Cs2GeF2Cl4 (space group I4/mmm, no. 139), biaxial ε∥ = +1%, (001) plane
functional: LDA
energy relative to the unstrained cell: 0.370 meV/atom
mean in-plane stress, positive in tension: 0.229 GPa

NbOCl2Br (space group C2/m, no. 12)
functional: DD-r2SCANH
calculated band gap: 3.94 eV